DFT results

1. Pt2AgAu (P2/m): r²SCAN+SOC DOS within ~0.2 eV of E_F 0.466 states/eV per atom, ⟨v_F⟩ 6.119 10⁵ m/s
2. Ag2AlIn (R3m): GGA-PBEsol DOS within ~0.2 eV of E_F 0.305 states/eV per atom, ⟨v_F⟩ 11.80 10⁵ m/s, G_H 21.62 GPa, Young's modulus (Voigt–Reuss–Hill average) 59.45 GPa, C11 125.7 GPa, C12 66.00 GPa
3. V7Pt (I4/mmm): r²SCAN DOS within ~0.2 eV of E_F 0.702 states/eV per atom
4. Zr3NbN4 (Pmm2): AM05 DOS within ~0.2 eV of E_F 0.376 states/eV per atom
5. Ru2CuAl (Pmmm), lattice fixed to that of Pt2CuAl: HSE DOS within ~0.2 eV of E_F 0.855 states/eV per atom, ⟨v_F⟩ 4.320 10⁵ m/s
6. GeSi5C2 (R3m): r²SCAN DOS within ~0.2 eV of E_F 0.131 states/eV per atom
7. Ti3InSi2 (P4/mmm): HISS DOS within ~0.2 eV of E_F 0.332 states/eV per atom
8. CoCN2 (P63/mmc): r²SCAN+rVV10 DOS within ~0.2 eV of E_F 0.329 states/eV per atom
9. Ta2V3Cu (R-3m): r²SCAN+rVV10 DOS within ~0.2 eV of E_F 1.108 states/eV per atom
10. WC-type HfS (P-6m2), +1.2% biaxial strain in the (11-20) plane: MS2 DOS within ~0.2 eV of E_F 0.057 states/eV per atom, E_strain 4.127 meV/atom, average of the two in-plane principal stresses (tension taken as positive) 3.667 GPa
11. CsCl-type CoSi: GGA-PBEsol DOS within ~0.2 eV of E_F 0.903 states/eV per atom, ⟨v_F⟩ 2.575 10⁵ m/s, electron spin polarization in an energy window around E_F -53.08 %, maximum atom-resolved spin moment 0.476 μB
12. In2B2AsBi3 (C2): AM05 DOS within ~0.2 eV of E_F 0.048 states/eV per atom
13. Hf2RuN3 (I4/mmm): OFR2 DOS within ~0.2 eV of E_F 0.287 states/eV per atom
14. CaNiSi2 (R3m): r²SCAN DOS within ~0.2 eV of E_F 0.307 states/eV per atom, ⟨v_F⟩ 5.289 10⁵ m/s, ħω_p (directional average) 3.993 eV, free-carrier plasma energy in the ab plane 4.438 eV, c-axis Drude plasma frequency 2.905 eV, directionally averaged resistivity–mean free path product 21.05 10⁻¹⁶ Ω m²
15. Ge3S4Se2 (P3m1): LDA DOS within ~0.2 eV of E_F 0.158 states/eV per atom
16. Ta2Nb2AsN3 (Pmm2): WC DOS within ~0.2 eV of E_F 0.108 states/eV per atom
17. Co3Ga2B2 (Cmmm): LDA DOS within ~0.2 eV of E_F 0.659 states/eV per atom
18. ErFe2Si2 (I4/mmm), (001) in-plane biaxial strain of +1%: GGA-PBEsol (remark: doubtful) DOS within ~0.2 eV of E_F 2.151 states/eV per atom, E_strain -18.09 meV/atom
19. cubic perovskite BaMoO3, under uniaxial strain of -1% in the [001] direction: HSE12s DOS within ~0.2 eV of E_F 0.327 states/eV per atom, E_strain -0.209 meV/atom, uniaxial stress (tension positive) -0.595 GPa
20. HfPdAgCd (F-43m): vdW-DF-cx DOS within ~0.2 eV of E_F 0.643 states/eV per atom, ⟨v_F⟩ 4.643 10⁵ m/s
21. CaLaPt (Cmcm): r²SCAN DOS within ~0.2 eV of E_F 0.793 states/eV per atom
22. ZrHfNbN3 (P3m1), (0001) in-plane biaxial strain of -2.25%, no out-of-plane cell relaxation: LDA DOS within ~0.2 eV of E_F 0.325 states/eV per atom, E_strain 26.80 meV/atom, average of the two in-plane principal stresses (tension taken as positive) -17.59 GPa
23. RhPdZnAl (P4mm), under uniaxial strain of +1.5% in the [110] direction: r²SCAN DOS within ~0.2 eV of E_F 0.274 states/eV per atom, ⟨v_F⟩ 6.510 10⁵ m/s, E_strain 2.230 meV/atom, uniaxial stress (tension positive) 3.415 GPa
24. AgInSb (Ima2): HSE DOS within ~0.2 eV of E_F 0.369 states/eV per atom
25. TaWSe2Te2 (P3m1), (0001) in-plane biaxial strain of -1%: v2-sregTM DOS within ~0.2 eV of E_F 0.498 states/eV per atom
26. fluorite-type AuIn2: LDA DOS within ~0.2 eV of E_F 0.336 states/eV per atom, ⟨v_F⟩ 11.62 10⁵ m/s
27. HfNi4Cu (F-43m): HISS+SOC DOS within ~0.2 eV of E_F 0.363 states/eV per atom
28. AlRuPdIn (F-43m): MS2 DOS within ~0.2 eV of E_F 0.416 states/eV per atom, ⟨v_F⟩ 4.628 10⁵ m/s
29. Ge2NiH6 (P-3m1): r²SCAN+SOC DOS within ~0.2 eV of E_F 0.241 states/eV per atom
30. LaPtZn2 (R3m): HSE DOS within ~0.2 eV of E_F 0.542 states/eV per atom, ⟨v_F⟩ 4.838 10⁵ m/s
31. Ta2ZrV2N5 (P3m1): r²SCAN+SOC DOS within ~0.2 eV of E_F 0.239 states/eV per atom
32. Sr2Ni2Ru2Si3Ge (C2): r²SCAN DOS within ~0.2 eV of E_F 0.347 states/eV per atom